Relaxed structures from a DFT study of the reaction HI* → H* + I* on Si-terminated MnP-type RhSi(011) (axes b < a < c) precovered with 8.8 I per nm²

They can include metastable forms and reference structures, such as a clean host or a free molecule. Learned potentials proposed many of the starting structures, and made any amorphous part.

A slab (I14Rh48Si48), relaxed in rev-vdW-DF2 with the first 48 atoms held:
110
Lattice="13.2151 0 0 -5.5688 11.9845 0 0 0 25" pbc="T T F"
Si 12.645 1.027 6
Si 5.431 1.414 6
Si 7.949 4.023 6
Si 0.735 4.41 6
Si 3.253 7.019 6
Si 9.255 7.406 6
Si -1.443 10.016 6
Si 4.559 10.403 6
Rh 10.353 0.718 6.726
Rh 1.421 2.201 6.726
Rh 5.657 3.714 6.726
Rh 9.94 5.197 6.726
Rh 0.961 6.71 6.726
Rh 5.244 8.194 6.726
Rh -3.735 9.707 6.726
Rh 0.548 11.19 6.726
Rh 3.475 0.243 6.992
Rh 7.711 1.756 6.992
Rh -1.221 3.239 6.992
Rh 3.015 4.752 6.992
Rh 7.298 6.235 6.992
Rh -1.681 7.748 6.992
Rh 2.602 9.231 6.992
Rh 6.838 10.744 6.992
Si 3.701 2.543 7.718
Si 9.702 2.93 7.718
Si -0.995 5.539 7.718
Si 5.006 5.926 7.718
Si 7.524 8.535 7.718
Si 0.31 8.922 7.718
Si 2.828 11.531 7.718
Si -4.386 11.918 7.718
Si 0.161 2.173 8.795
Si 6.162 2.559 8.795
Si 8.68 5.169 8.795
Si 1.466 5.556 8.795
Si 3.984 8.165 8.795
Si -3.23 8.552 8.795
Si -0.712 11.161 8.795
Si 5.289 11.548 8.795
Rh 6.848 0.35 9.521
Rh 11.084 1.863 9.521
Rh 2.152 3.346 9.521
Rh 6.388 4.859 9.521
Rh -2.544 6.343 9.521
Rh 1.692 7.856 9.521
Rh 5.975 9.339 9.521
Rh -3.004 10.852 9.521
Rh 8.068 7.408 9.745
Rh 4.221 1.387 9.762
Rh 8.438 2.932 9.755
Rh -0.463 4.409 9.8
Rh 3.751 5.928 9.819
Rh -0.943 8.926 9.8
Rh 3.366 10.393 9.803
Rh 7.581 11.91 9.785
Si 9.077 0.742 10.47
Si 1.956 1.072 10.502
Si 4.412 3.703 10.513
Si 10.451 4.082 10.502
Si -0.296 6.72 10.511
Si 5.799 7.06 10.474
Si 8.233 9.707 10.487
Si 1.093 10.065 10.495
Si 11.688 0.736 11.544
Si 5.658 0.421 11.636
Si 0.964 3.405 11.605
Si 9.421 6.335 11.623
Si 2.221 6.772 11.619
Si 4.747 9.336 11.597
Si -2.468 9.749 11.604
Si 6.947 3.786 11.654
Rh 7.114 6.103 12.208
Rh 3.333 0.075 12.303
Rh 7.65 1.565 12.329
Rh -1.341 3.075 12.284
Rh -1.801 7.525 12.314
Rh 6.726 10.506 12.329
Rh 2.931 4.548 12.365
Rh 2.435 9.058 12.364
Rh 4.105 11.564 12.447
Rh 0.707 1.109 12.516
Rh 4.974 2.597 12.464
Rh 9.243 4.111 12.502
Rh 0.257 5.608 12.527
Rh 4.505 7.093 12.483
Rh 8.78 8.588 12.482
Rh -0.195 10.084 12.456
Si 9.961 1.867 13.065
Si 2.746 2.226 13.327
Si 5.259 4.899 13.277
Si -4.289 10.907 13.347
Si 1.862 11.277 13.324
Si -2.002 5.205 13.393
Si 0.38 7.934 13.376
Si 6.591 8.121 13.365
I -1.256 11.114 14.644
I -0.629 2.01 14.683
I 1.62 4.934 14.713
I -3.171 7.83 14.66
I 3.391 8.017 14.699
I 5.367 10.884 14.676
I 8.342 2.792 14.852
I 5.427 4.611 15.794
I 1.991 11.396 15.928
I 2.915 2.034 15.954
I -2.049 4.88 16.032
I 6.72 7.896 15.998
I 0.172 7.991 15.996
I -4.513 10.931 15.986
